According to r²SCAN, lithium niobate in R3c (LiNbO3 structure, under uniaxial compressive stress along [2-1-10]) has a separation of the niobium–oxygen neighbours most extended by the load at 0% applied compressive strain of 2.135 angstrom, a separation of the niobium–oxygen neighbours most extended by the load at 0.8% applied compressive strain of 2.151 angstrom, a separation of the niobium–oxygen neighbours most extended by the load at 2% applied compressive strain of 2.175 angstrom, a separation of the niobium–oxygen neighbours most extended by the load at 4% applied compressive strain of 2.211 angstrom, a separation of the niobium–oxygen neighbours most extended by the load at 6% applied compressive strain of 2.248 angstrom and a separation of the niobium–oxygen neighbours most extended by the load at 8% applied compressive strain of 2.288 angstrom.